Simulation summary

| formula | method | remark | log10 of the forward rate constant in s⁻¹ at 200 °C, per site at unit coverages | log10 of the forward rate constant in s⁻¹ at 300 °C, per site at unit coverages | log10 of the forward rate constant in s⁻¹ at 400 °C, per site at unit coverages | log10(k<sub>rev</sub>/s⁻¹) at 300 °C, per site at unit coverages |
|---|---|---|---|---|---|---|
| *CHC(O)O + *O → *CC(O)O + *OH on Mo(110) | harmonic transition-state theory on rev-vdW-DF2 | this method missed its lab check on barriers | -1.5 | 1.0 | 2.7 | 9.1 |